Crystal	Case	Method	Remark	Result
H-covered GaN(0001), with one Mg atom in the nearest like top site that isn't bonded to the site	reaction H* + H* → H2(g) (recombinative desorption) at two neighbouring top atoms (Ga-H and Ga-H), three-quarters of the surface atoms H-terminated, A = 1.05 nm² per cell	rev-vdW-DF2//r²SCAN+rVV10	r2SCAN+rVV10 missed its lab check on barriers; a higher saddle may lie on the way; other bonds change too; the saddle covers only a later part of the step; the saddle covers only part of the step; the surface rearranged as it relaxed	backward barrier from the adsorbed products 0.79 eV
bare AlN film surface, (10-10) orientation	reaction WF6 → WF5* + F* (dissociative adsorption), surface supercell of 0.93 nm²	r²SCAN+rVV10	this method missed its lab check on barriers; a lower path may exist; other bonds change too	barrier for the reverse reaction 2.81 eV
(101) surface of α-cristobalite SiO2 with a single-silanol density of 4.9 nm⁻²	etch step (*O)3SiF + HCl(g) + NH3(g) → (*O)2SiClF + *OH + NH3(g) (HCl breaking the Si-O back bond, with NH3 as the proton's relay), in-plane cell area of 1.63 nm²	r²SCAN+rVV10	this method missed its lab check on barriers; a higher saddle may lie on the way; the product is barely a minimum; the saddle covers only a later part of the step; the saddle covers only part of the step	backward barrier from the surface-bound products 0.02 eV
InN (11-20) surface, otherwise clean	reaction CH3* + H* → CH4(g) (recombinative desorption) at two bonded surface atoms (In-CH3 and N-H), surface supercell of 1.40 nm²	rev-vdW-DF2//r²SCAN+rVV10	r2SCAN+rVV10 missed its lab check on barriers; a higher saddle may lie on the way; the saddle covers only a later part of the step; the saddle covers only part of the step; the surface rearranged as it relaxed	backward barrier from the adsorbed products 0.88 eV
Si(100)-(2×1) surface with every surface dimer terminated by one Cl per atom	etch step Cl(g) → Cl (on its neighbour Si), with none of the surface's bonds parted (the first reaction of Cl• near the Si-Si back bond of (*O)(*Si)(*SiCl)SiCl; O inserted in one of its back bonds), cell area 1.18 nm²	RPBE//r²SCAN+rVV10	r2SCAN+rVV10 missed its lab check on barriers; a structure isn't fully relaxed; another bond may react more easily; its electronic state is in doubt; semilocal DFT tends to lower or remove radicals' barriers; the etchant has already bound at the start; the path was followed in a higher electronic state; the saddle covers only part of the step; the saddle may be that of another motion	reverse activation barrier, Ea,rev 0.06 eV
bare GaAs(111)B surface in its (2×2) phase	reaction Ga(C2H5)3(g) → Ga(C2H5)2* + C2H5* (dissociative adsorption) at two atoms of one trimer (bare As and bare As), surface supercell of 1.66 nm²	HSE06-D3(BJ)//r²SCAN+rVV10	r2SCAN+rVV10 missed its lab check on barriers; other bonds change too	barrier for the reverse reaction 0.88 eV
Si dangling bond back-bonded to three N atoms near the SiO2/Si3N4 interface	2.0 Å into the amorphous Si3N4 from interface 1, total charge +1, reaction: Si-H → bare Si + H on a nearby anion	HSE06	one path at one site in one model; may include a change elsewhere in the stack; not checked against measurements	reverse energy barrier 0.73 eV
unpassivated, adsorbate-free Ge(001) surface, 2×1	reaction SnCl2(g) → SnCl2* (addition to dangling bonds; the Sn atom bridges the two sites) at neighbouring atoms of two dimers in one row (bare Ge and bare Ge), surface supercell of 2.56 nm²	rev-vdW-DF2//r²SCAN+rVV10	r2SCAN+rVV10 missed its lab check on barriers; a barrierless path may exist; a lower path may exist; other bonds change too; the saddle may be that of another motion	barrier for the reverse reaction 0.43 eV